Si–O bond cleavage in SiF3-OSi(OH)3 (a cluster model of SiO2) by H2SO4 in aqueous solution, 3 additional explicit water molecules, 1 M preassociated etchant, associative pathway by r2SCAN-D4/SMD//B3LYP-D4 (remark: this method missed its lab check; the change with temperature is unreliable) → log10 of the Eyring rate constant per bond (s⁻¹) at 80 °C and 1 M preassociated etchant 2.5, log10 of the Eyring rate constant per bond (s⁻¹) at 160 °C and 1 M preassociated etchant 2.3
the aqueous cleavage of the Si-H bond of Si(SiH3)3-H (a cluster model of silicon) by HO2⁻ (keeping its O-O bond), 3 further explicit waters, etchant at 1 mol/L, associative path by PBE0-D3(BJ)/SMD//B3LYP-D4 (remark: this method missed its lab check; the change with temperature is unreliable) → log10(k_Eyring/s⁻¹) per bond at 80 °C with 1 mol/L etchant 0.4
aqueous-phase oxidation of Ga(OH)2(H2O)-AsH2 (a model cluster for GaAs) with H2O2 at the Ga-As bond, 1 M etchant, +2 explicit H2O, multi-step oxidation by r2SCAN-D4/SMD//B3LYP-D4 (remark: this method missed its lab check; the change with temperature is unreliable; B3LYP-D4 and ωB97M-V disagree, so the saddle may be misplaced; the metal has fewer neighbors than in many solids, so may react far more easily than its film; the metal may hold too few waters; ωB97M-V's barriers on metals are below measured ones) → log10(k_Eyring/s⁻¹) per bond at 80 °C with 1 mol/L etchant 4.1
the aqueous cleavage of the Si-N bond of Si(NH2)3-N(SiH3)2 (a cluster model of silicon nitride) by HF2⁻ with NH4⁺, 3 further explicit waters, etchant at 1 mol/L, its parts already together, associative path by ωB97M-V/C-PCM//B3LYP-D4 (remark: this method missed its lab check; the change with temperature is unreliable; probably overstates the barrier, as another protonated group would leave first; a lower path may exist; ωB97M-V's Si-N barriers are far below those from measured etch rates) → log10 of the Eyring rate constant per bond (s⁻¹) at 80 °C and 1 M preassociated etchant -2.5